Simulation summary

- an extra Pt atom in amorphous Si2N2O, charge +1, mean over cells' lowest sites: DFT-r2SCAN (remark: a learned potential made the glass; the guest binds to a flaw of the glass in some cells) Bader partial charge of platinum -0.03 e, net spin moment 1 μ_B
- rhodium aluminide (RhAl) (space group No. 221), platinum diffusion by exchange with a vacancy, occupying the Al lattice site, associated with a missing Al atom: DFT-r2SCAN Bader charge on Pt at the saddle point -2.48 e, magnetic moment of Pt at the transition state 0 μ_B, transition-state relaxation volume 5.4 Å³, shortest Pt–Al separation in the transition-state geometry 2.33 angstrom, shortest Pt–Rh separation in the transition-state geometry 2.64 angstrom
- bare Pt(111) surface, surface Pt atom (bonded to 9 Pt, and to Si of the adsorbate; 0.1 Å above the adsorbate-free surface's top heavy atom; one of 2 alike) beside the adsorbed product of the step SiH2Cl* → SiH2* + Cl* (earlier: SiH2Cl2 dissociates at its bond to Cl), adsorbed at an areal density of 0.94/nm²: r²SCAN on r²SCAN+rVV10 geometries (remark: the program warned about the relaxation's electronic state; the product may have lower forms) Bader charge on Pt in the ground state -0.48 e, net Bader charge of the core-ionized platinum atom, core-hole charge included -0.35 e
- molybdenum mononitride (MoN) (space group No. 62), platinum atom occupying a molybdenum lattice site (PtMo): DFT-r2SCAN partial charge on platinum from Bader analysis 0.36 e, magnetic moment on the Pt atom 0 μ_B, V_rel 3.0 Å³, nearest Pt–N separation 2.18 angstrom, nearest Pt–Mo separation 2.75 angstrom
- additional platinum atom in the amorphous Mo2C matrix, inserted into the largest voids, then relaxed, average over sites: DFT-r2SCAN (remark: a learned potential made the glass) net Bader charge on Pt in the relaxed resting position -0.94 e, volume enclosed by the zero-flux surfaces around Pt at its equilibrium site 18.4 Å³, local magnetic moment of Pt in the relaxed position 0 μ_B, d_min(Pt–X) at rest, X = any neighbouring atom 2.25 angstrom
- iridium oxide (IrO2) (space group No. 136), platinum atom occupying an oxygen lattice site (PtO): DFT-r2SCAN partial charge on platinum from Bader analysis 0.20 e, magnetic moment on the Pt atom 0 μ_B, V_rel 12.8 Å³, nearest Pt–Ir separation 2.27 angstrom, nearest Pt–O separation 2.35 angstrom
- additional platinum atom in the amorphous Si3N4 matrix, charge state 0, averaged over cells: DFT-r2SCAN (remark: a learned potential made the glass; the guest binds to a flaw of the glass in some cells) Bader net charge qB of Pt at the initial site of the migration path -0.34 e, initial-state total magnetic moment for migration 0.0 μ_B, distance between Pt and the closest neighboring atom in the initial configuration for migration 2.04 angstrom, distortion energy of the amorphous matrix in the initial state of migration 1.78 eV
- dimolybdenum carbide (Mo2C) (space group No. 60), platinum atom occupying a carbon lattice site (PtC): DFT-r2SCAN partial charge on platinum from Bader analysis -1.28 e, magnetic moment on the Pt atom 0 μ_B, V_rel 15.7 Å³, nearest Pt–Mo separation 2.34 angstrom
- an extra Pt atom in amorphous Al2O3, charge 0, mean over cells: DFT-r2SCAN (remark: a learned potential made the glass) Bader net charge qB of Pt at the initial site of the migration path -0.31 e, initial-state total magnetic moment for migration 0.0 μ_B, distance between Pt and the closest neighboring atom in the initial configuration for migration 2.06 angstrom, distortion energy of the amorphous matrix in the initial state of migration 1.15 eV